{"compound": "zinc-blende GaSb", "space_group": "#216", "system": "substitutional Ni impurity at the Ga site", "method": "r2SCAN+rVV10", "remark": "this charge state isn't settled", "nearest-neighbour Ni–Sb distance, charge state 0 [Å]": 2.45, "distance of the Ni atom from the lattice site, charge 0 [Å]": 0.05, "nearest-neighbour Ni–Sb distance, charge state -2 [Å]": 2.43, "distance of the Ni atom from the lattice site, charge -2 [Å]": 0.01}
{"compound": "AlSb", "space_group": "#216", "system": "Ni interstitial defect", "method": "HSE06", "nearest-neighbour Ni–Sb distance, charge state +1 [Å]": 2.59, "nearest-neighbour Ni–Al distance, charge state -2 [Å]": 2.29}